Computed values

Formula & Space group & Case & Method & Remark & Result \\
\hline
tetragonal ordered TiPtSi$_{0.5}$Ge$_{0.5}$ & P-4m2 & [100] axis strained uniaxially by -1.2% & PBEsol & - & strain energy 1.441 meV per atom; uniaxial stress (tension positive) -2.253 GPa \\
rhombohedral ordered PbZr$_{0.6}$Ti$_{0.4}$O$_{3}$ & R3m & +2.4% (0001) biaxial strain & PBE & - & strain energy 12.14 meV per atom; average in-plane stress (tensile positive) 5.777 GPa \\
TiSSe & - & isolated sheet, +3% in-plane biaxial strain & PET-OMat-S (machine-learned potential) & - & strain energy 13.63 meV per atom; avg. in-plane σ$_{2D}$ (tension > 0) 2.006 N/m \\
Ge7Sn & P3m1 & +1.5% biaxial strain in the (0001) plane & PBE & - & strain energy 4.305 meV per atom; average in-plane stress (tensile positive) 1.849 GPa \\
trigonal CoNi$_{2}$Si$_{6}$ & P-3m1 & -1.5% (0001) biaxial strain & PBE & doubtful & strain energy 6.334 meV per atom \\
rhombohedral ordered W$_{0.5}$Mo$_{0.5}$S$_{2}$ & R3m & +2.25% biaxial strain parallel to (0001), zero out-of-plane strain & PET-OMat-S+D3(BJ) (machine-learned potential) & - & strain energy 14.44 meV per atom; average in-plane stress (tensile positive) 5.716 GPa \\
AuSn2 & I4/mmm & -3.6% biaxial strain in the (001) plane, other dimensions held & PET-MAD-S 1.6 (machine-learned potential) & - & strain energy 22.72 meV per atom; average in-plane stress (tensile positive) -4.848 GPa \\
CaCdZn10 & P6/mmm & +3.6% uniaxial strain along [11-20] & PBE & doubtful & strain energy 0.389 meV per atom \\